When tetragonal Ga$_3$Au$_4$Ca$_2$Sb (#115) is calculated with r²SCAN, the avg. Bader vol. (Ca) is 14.9 Å³, the avg. Bader vol. (Au) is 27.1 Å³, the avg. Bader vol. (Ga) is 16.9 Å³ and the avg. Bader vol. (Sb) is 25.7 Å³.
We ran r2SCAN+rVV10 shifted to the HSE06 gap on tetragonal In$_4$KBr$_5$ (#87) and found that its calculated blueshift of the absorption onset from the bandgap is 0.01 eV, its threshold energy for direct absorption of 10 per micrometer is 2.84 eV, its α$_{direct}$ at λ = 589 nm is 0.00 per μm and its ideal solar conversion efficiency of a 0.5 micron thick PV cell without phonon-assisted absorption is 18.0 %.
When monoclinic C$_{16}$H$_{13}$ClOS (#9) is calculated with r2SCAN+rVV10, the elastic stiffness constant C$_{46}$ is 0.3 GPa.
We ran r²SCAN on Sr2RhZn (Amm2) and found that its number of 4d electrons per rhodium atom in filled states is 9.0, its E$_F$-referenced center of mass of the occupied Rh 4d partial DOS is -1.68 eV, its number of 3d electrons per zinc atom in filled states is 10 and its E$_F$-referenced center of mass of the occupied Zn 3d partial DOS is -7.26 eV.
We ran r²SCAN on tetragonal InNbTa$_2$ (#123) and found that its real part of the relative permittivity at 633 nm is 4.5 and its ε″(633 nm) is 26.
When trigonal La$_3$CO$_2$ (#164) is calculated with r²SCAN, the bare plasma frequency ω$_{pl}$ is 3.66 eV, the root-mean-square Fermi velocity is 6.42 ×10⁵ m/s, the ρλ is 23.8 ×10⁻¹⁶ Ω m², the lowest free-carrier plasma energy is 3.00 eV, the largest intraband plasma frequency is 3.94 eV and the ρλ product along the best axis is 20.4 ×10⁻¹⁶ Ω m².
We ran r²SCAN on monoclinic Pu$_2$NaK$_3$O$_6$ (#15) and found that its valence band effective density of states N$_v$ at 300 K is 3.5e+20 cm⁻³, its splitting between the top valence band and the next same-spin band is 0.00 eV and its energy separation between the spin-up and spin-down valence-band maxima is 2.21 eV.
When Mg2Be3(PO4)3(OH)·6H2O (P63) is calculated with r²SCAN, the pressure coefficient of the band gap dE_g/dP is 117 meV/GPa, the calculated hydrostatic deformation potential of the gap (dE_g/dlnV) is -7.12 eV, the calculated V(∂E$_g$^dir/∂V) is -7.12 eV and the inverse volume compressibility is 61.0 GPa.
When EuY2UN4 (P21/m) is calculated with r²SCAN, the magnetization is 0.81 T and the spin polarization at the Fermi level is 42 %.
When monoclinic NpMnCl$_5$ (#15) is calculated with r2SCAN+U+rVV10, the effective electron mass at 3° to the [101] direction is 36 m_e.
We ran r²SCAN on tetragonal PdNiSc$_2$C (#123) and found that its position of the reflectivity dip is 410 nm and its reflectance at the local minimum of the reflection spectrum is 30 %.
When monoclinic CuNa$_2$Br$_4$ (#12) is calculated with r2SCAN+rVV10, the electron density-of-states effective mass is 6.4 m_e, the N$_c$ at 300 K is 4.1e+20 cm⁻³, the energy difference from the first conduction band to the next with the same spin is 3.78 eV, the m$_h$* is 4.2 m_e, the density-of-states mass m$_d$* for holes is 3.5 m_e and the valence band effective density of states N$_v$ at 300 K is 1.6e+20 cm⁻³.
We ran r²SCAN on tetragonal GaRuSr$_2$N (#123) and found that its principal EFG component V$_{zz}$ at the N site is -5.25 ×10²¹ V/m², its EFG asymmetry parameter η at the N site is 0.00, its N NQCC (absolute value) is 2.60 MHz and its maximum nitrogen nuclear quadrupole resonance (NQR) frequency is 1.95 MHz.
When tetragonal cadmium germanium nitride (CdGeN$_2$) (#122) is calculated with r2SCAN shifted to the HSE06 gap, the static refractive index n(0) is 2.37, the high-frequency dielectric constant ε$_∞$ is 5.64, the n(589 nm) is 2.58, the long-wavelength Δn is 0.020, the birefringence Δn at 589 nm is 0.084 and the threshold energy for direct absorption of 1 per micrometer is 2.09 eV.
We ran r²SCAN on GdZnAsO (P4/nmm) and found that its mean atomic spin moment of gadolinium including its induced spin density is 7 μB.
We ran r²SCAN on tetragonal IrRuNi$_2$ (#119) and found that its Fermi-level DOS including spin-orbit effects is 0.88 per eV per atom and its E$_{coh}$ (SOC) is 5.40 eV/atom.
When monoclinic C$_{20}$H$_{28}$MnNa$_2$O$_{26}$ (#12) is calculated with r2SCAN+U+rVV10, the calculated direct gap E$_g$^dir is 1.48 eV.
We ran r²SCAN on cubic NpCdRb$_2$O$_6$ (#225) and found that its Fermi-level DOS including spin-orbit effects is 0.56 per eV per atom.
We ran r2SCAN shifted to the HSE06 gap + SOC on monoclinic PbSr$_3$Br$_6$Cl$_2$ (#12) and found that its principal index of refraction at λ = 589 nm with vibration direction 19° from c is 1.86, its refractive index at 589 nm for light polarized at 15° to a is 1.91 and its refractive index n$_b$ at 589 nm is 1.91.
When Zr2TiIn3 (Cmmm) is calculated with r²SCAN, the Ti NQCC (absolute value) is 12.0 MHz and the maximum titanium nuclear quadrupole resonance (NQR) frequency is 2.53 MHz.
When Ba2CuO2Se (P4/mmm) is calculated with r²SCAN, the bare plasma frequency ω$_{pl}$ is 0.71 eV, the root-mean-square Fermi velocity is 1.68 ×10⁵ m/s, the ρλ is 183 ×10⁻¹⁶ Ω m², the lowest free-carrier plasma energy is 0.36 eV, the largest intraband plasma frequency is 0.83 eV and the ρλ product along the best axis is 141 ×10⁻¹⁶ Ω m².
When tetragonal VZnMg$_6$O$_8$ (#123) is calculated with r2SCAN+U, the splitting between the top valence band and the next same-spin band is 0.12 eV.
When hexagonal Sn$_3$Ir$_2$Ti$_3$ (#189) is calculated with r²SCAN, the bare plasma frequency ω$_{pl}$ is 3.23 eV, the root-mean-square Fermi velocity is 3.49 ×10⁵ m/s, the ρλ is 19.2 ×10⁻¹⁶ Ω m², the lowest free-carrier plasma energy is 2.60 eV, the largest intraband plasma frequency is 3.50 eV and the ρλ product along the best axis is 18.1 ×10⁻¹⁶ Ω m².
We ran r2SCAN+U on CuV6O15 (P1) and found that its average Bader charge of Cu is 1.20 e, its average Bader charge of V is 2.29 e and its average Bader charge of O is -1.00 e.